Calculated properties

| Compound | Functional | Remark | ΔE_r (each adsorbed species calculated separately) [eV] |
|---|---|---|---|
| the reaction Mo(CO)2(NO)* → Mo(CO)2* + NO* on Mo(321) | r2SCAN+rVV10//rev-vdW-DF2 | this method puts whole depositions too far uphill | 0.06 |
| cyclo[CH(O)CHCHCHCHCH]* + O* → cyclo[CCHCH(O)CHCHCH]* + OH* on Ru(0001) | RPBE//rev-vdW-DF2 | not checked against measurements | 1.06 |